Computed values

compound; space group; system; theory; remark; result
Si3H8(ads) → SiH3SiHSiH3(ads) + H(ads) on Si-terminated RhSi(011), MnP structure with axes b < a < c, at an Cl precoverage of 8.8 nm⁻²; -; 1.58 nm² cell; harmonic transition-state theory on optB88-vdW//rev-vdW-DF2; "the same calculation in rev-vdW-DF2 missed its lab check on clean surfaces' barriers; the barrier may be far too high, as the path may not begin at the reactant's lowest pose; the layer rearranges into a higher form than its reference, and a lower one may exist; the barrier may be too low, as DFT didn't follow the whole path"; "log10 of the forward rate constant in s⁻¹ (200 °C) 6.5; log10 of the forward rate constant in s⁻¹ (300 °C) 7.5; log10 of the forward rate constant in s⁻¹ (400 °C) 8.2; log10 of the reaction probability per collision from the gas (300 °C, if the layer doesn't block it) -6.6"
excess Co atom in non-crystalline Ge2As3Se5; -; charge 0, mean over cells' lowest sites; DD-PBE0 on r2SCAN geometries; "not checked against measurements; a learned potential made the glass; the guest binds to a flaw of the glass in some cells; the glass settled further in some cells"; solution energy (against a free Co atom) -3.93 eV
cubic C; Fd-3m, #227; substitutional palladium, charge +1, spin 1/2, about C3v symmetry, nucleus: C with 4 C at 1.52 to 1.55 Å, 5.44 Å from the atom with the most spin, mean of 3 alike; HSE06 hybrid DFT; -; "isotropic ¹³C hyperfine coupling a 7.11 MHz; axial ¹³C hyperfine coupling b (A∥ = a + 2b) 1.00 MHz; net spin on the atom (in its Voronoi cell) 0.007 electrons; net s spin on the atom (in its PAW sphere) 0.001 electrons; net p spin on the atom (in its PAW sphere) 0.004 electrons"
(101)-oriented α-cristobalite SiO2 with 4.9 × 10¹⁴ surface F atoms/cm²; -; "C atom (in CF2; bonded to 2 F, and to F and Si of the surface) of reacted CF2 (turned into CF3 (with F from the slab, on Si)), coverage 0.61 per nm²"; PBEsol ΔSCF on r2SCAN+rVV10 geometries; "not checked against measurements; other products may be lower"; core-level C 1s binding-energy shift (relative to C bonded to 2 F in gaseous CF2) -0.68 eV
gallium zinc oxide (amorphous, 5 Ga per 1 Zn); -; "Ga atom (bonded to 4 O; to 5 O without the defect; 2.35 Å from the defect) at an O vacancy (charge 0; the missing O was bonded to 3 Ga; nearest metals Ga at 1.5 Å, Ga at 1.5 Å, Ga at 2.4 Å, Ga at 2.9 Å and Ga at 3.3 Å)"; r2SCAN meta-GGA; "such values missed their lab check; a learned potential made the glass"; "quadrupole coupling C_Q of ⁷¹Ga 26.4 MHz; field-gradient asymmetry η 0.72"
hydroxylated (001) face of monoclinic-phase ZrO2 bearing 7.5 bridging OH groups per square nanometer; -; "surface Zr atom (bonded to 6 O, and to Cl of the adsorbate; 1.1 Å below the adsorbate-free surface's top heavy atom) beside reacted SiMe3Cl (split into C3H9Si (on O) and Cl (on Zr)), coverage 0.93 per nm²"; r2SCAN on r2SCAN+rVV10 geometries; other products may be lower; "Bader charge of Zr (ground state) 2.64 e; Bader charge of Zr (with the core hole, counting its charge) 2.68 e"
gaseous Cu(Me-amd)2⁺; -; triplet, cation of: bis(N,N'-dimethylacetamidinato)copper; ωB97X-D3(BJ); a ground state's spin is unsure; "shortest Cu-N distance (center to ligand) 1.956 Å; longest Cu-N distance (center to ligand) 2.072 Å; smallest N-Cu-N angle 63 degrees; largest N-Cu-N angle 177 degrees"
substitutional hydrogen on an oxygen site, H_O, in amorphous indium silicon zinc oxide (In:Si:Zn = 3:1:2); -; charge -1, with H bonded to Si at 1.50 Å, In at 2.31 Å, and 2.47 Å from the nearest O; r2SCAN meta-GGA; "a learned potential made the glass; this method's wavenumbers just missed their lab check"; "highest harmonic wavenumber of H 2102 cm-1; Bader charge of H -0.74 e"
bare Pt(111); -; ordered monolayer of the phosphonic acid C18H39O3P (R-PO(OH)2 → RPO3* + H2, R = octadecyl), 3.75 molecules per nm², 1 per cell; r2SCAN+rVV10 on rev-vdW-DF2 geometries; "this kind of calculation missed its lab check; such changes were mostly too negative"; change in work function on coating -1.33 eV
Ti-O bond-breaking reaction in wet etching of Ti silicate by aqueous HF (cluster model Ti(OH)3-OSi(OH)3); -; 3 further explicit waters, etchant at 1 mol/L, a path on which the metal first binds the new group; ωB97M-V/C-PCM//B3LYP-D4; "this method missed its lab check; the metal has fewer neighbors than in many solids, so may react far more easily than its film; the metal may hold too few waters; ωB97M-V's barriers on metals are below measured ones; forms with a further bridge, which can be much lower, were left out"; "Gibbs energy barrier at 25 °C (largest rise from the reactants or any minimum reached first) 56.7 kJ/mol; log10 of the Eyring rate per bond in s⁻¹ (25 °C, 1 mol/L of etchant) 2.9"
tetragonal NbAs; I41md, #109; free-standing (112) slab, 0.68 nm thick,, 6 atomic layers, unlike faces with the top one Nb-terminated, with 3.2 Cl atoms/nm² adsorbed in an ordered layer on the top face; RPBE on rescaled r2SCAN geometries; this method missed its lab check on elements' work functions; work function (mean of the top and bottom faces) 4.43 eV
elementary step Nb(CH3)3Cl2* → Nb(CH3)2Cl2* + CH3* over the Si termination of NbSi2(10-12) in the presence of preadsorbed iodine (5.2 atoms/nm²); -; 1.53 nm² cell; rev-vdW-DF2; the layer rearranges into a higher form than its reference, and a lower one may exist; "Nb-C distance in the transition state (breaking bond) 2.62 Å; magnitude of the transition state's imaginary frequency (rigid slab) 47 cm-1; net Bader charge on the adsorbate in the transition state -1.35 e; zero-point correction to the forward barrier 0.06 eV"
h-BN-like AlN with 6.25% Si and 2.08% compensating vacancies on the cation sublattice, constrained to be planar; -; clamped to the wurtzite phase's (0001) plane at +3% biaxial strain, one quasi-random Al44Si3N48 cell; r2SCAN meta-GGA; not checked against measurements; "lattice constant a 3.191 Å; lattice constant c 4.265 Å"
RhH(CO)4* → Rh(CO)4* + H* on Rh(111) precovered with 7.9 O/nm²; -; 1.01 nm² cell; optB88-vdW//rev-vdW-DF2; "the same calculation in rev-vdW-DF2 missed its lab check on clean surfaces' barriers; the layer rearranges into a higher form than its reference, and a lower one may exist; the search may have missed a lower arrangement of the layer; the saddle is mainly another motion than the bond's breaking; it binds differently on the clean surface; the clean surface's value is doubtful"; energy of the transition state less that on the clean surface, both relative to the gas 2.13 eV
amorphous multicomponent oxide with In, Ga and Zn cations in a mole ratio of 1:3:6; -; "O atom (bonded to 1 In, 1 Ga and 2 Zn; 2.79 Å from the defect) at interstitial H (charge -1; as H on metal; nearest metals In at 1.8 Å, Zn at 1.9 Å, Zn at 2.5 Å, Zn at 3.0 Å and Zn at 3.0 Å)"; LAK on r2SCAN geometries; "such values missed their lab check; a learned potential made the glass; usually not the lowest form at this charge"; quadrupole coupling C_Q of ¹⁷O 3.20 MHz
OH-terminated m-HfO2(-111) (terminal OH: 2.3 nm⁻², bridging OH: 2.3 nm⁻²); -; "O atom (in C8H19HfO3; bonded to C and Hf, and to Hf of the surface) of the adsorbed product of the step O-Hf(OtBu)3* + H2O → O-Hf(OH)(OtBu)2* + tBuOH (earlier: Hf(OtBu)4 binds at O-H and loses OtBu as tBuOH), coverage 0.76 per nm²"; HSE06 ΔSCF on r2SCAN+rVV10 geometries; "not checked against measurements; the product may have lower forms"; core-level O 1s binding-energy shift (relative to O bonded to C and Hf in gaseous Hf(OtBu)4) 0.54 eV